| formula | system | functional | result |
|---|---|---|---|
| transition state for the gas-phase abstraction reaction RhCl(CO)2 + H → Rh(CO)2 + HCl | via the spin-doublet route | ωB97X-D3(BJ) | unsigned imaginary frequency νi 250 cm^-1; Hirshfeld fragment charge (first reactant) -0.12 e; net spin population on the first reactant fragment 1.00 |
| gas-phase TS connecting the reactants Al(CH3)3 and SiH(OSiH3)3 with the products AlH(CH3)2 and Si(CH3)(OSiH3)3 | singlet path; second reactant: a molecular model of a hydride; surface modeled: silica | ωB97X-D3(BJ) | unsigned imaginary frequency νi 116 cm^-1; length of the additional Al-Si bond between the two reactants 2.61 Å; Mayer bond order (MBO) of the additional Al–Si bond linking the reactants 0.29; Hirshfeld fragment charge (first reactant) 0.13 e |